We ran HISS on N-site S in beta-Si3N4 (on N bonded to 3 Si at 1.74 Å on average, magnetization 1 μB per cell at charge -2 and 0 μB per cell at charge -3, not the lowest-energy form at charge -2) (remark: it has rearranged away from the named sites; one charge is never the lowest (negative U)) and found that its total mass-weighted distortion ΔQ (-2/-3) is 4.33 amu^½ Å and its largest atomic displacement between the -2 and -3 charge states is 0.58 Å.
When Hf-site Al in monoclinic HfO2 (N↑ − N↓ equivalent to 2 μB at q = +1 and 1 μB at q = 0) is calculated with DFT-r2SCAN (remark: the same atoms are lower as another defect; one charge would lose its carrier to a band), the total mass-weighted distortion ΔQ (+1/0) is 2.24 amu^½ Å and the largest atomic displacement between the +1 and 0 charge states is 0.12 Å.
When substitutional Au adjacent to substitutional Al in diamond cubic Si (N↑ − N↓ equivalent to 1 μB at q = +1 and 2 μB at q = 0) is calculated with HISS (remark: the spin is unsure), the total mass-weighted distortion ΔQ (+1/0) is 1.90 amu^½ Å and the largest atomic displacement between the +1 and 0 charge states is 0.10 Å.
We ran DD-r2SCAN on O-site S in InGaZnO4 (P2/m) (with an ordered cation distribution, O site with local environment 1 Ga + 3 In, mean neighbour distance 2.15 Å, net spin moment 1 μB when the charge is +5 and 0 μB when it is +4, in a metastable geometry when it is +4) (remark: it has rearranged away from the named sites; one charge is never the lowest (negative U); an unsure charge correction) and found that its total mass-weighted distortion ΔQ (+5/+4) is 2.97 amu^½ Å and its largest atomic displacement between the +5 and +4 charge states is 0.36 Å.
We ran DD-r2SCAN on a C interstitial in low quartz (SiO2) (N↑ − N↓ equivalent to 0 μB at q = +2 and 1 μB at q = +1) (remark: the same atoms are lower as another defect; one charge is never the lowest (negative U)) and found that its total mass-weighted distortion ΔQ (+2/+1) is 9.28 amu^½ Å and its largest atomic displacement between the +2 and +1 charge states is 1.17 Å.
When interstitial Rh in α-Al2O3 (R-3c) (net spin 1 μB at charge 0 and 0 μB at charge -1) is calculated with HISS, the total mass-weighted distortion ΔQ (0/-1) is 9.52 amu^½ Å and the largest atomic displacement between the 0 and -1 charge states is 0.76 Å.
We ran DFT-HSE06 on Al-site Ni in w-AlN (N↑ − N↓ equivalent to 2 μB at q = -1 and 1 μB at q = -2) and found that its total mass-weighted distortion ΔQ (-1/-2) is 1.37 amu^½ Å and its largest atomic displacement between the -1 and -2 charge states is 0.14 Å.
When C-site F in 4H-SiC (at the k site of C, total magnetic moment 0 μ_B for q = +1 and 1 μ_B for q = 0) is calculated with DFT-HSE06, the total mass-weighted distortion ΔQ (+1/0) is 1.90 amu^½ Å and the largest atomic displacement between the +1 and 0 charge states is 0.28 Å.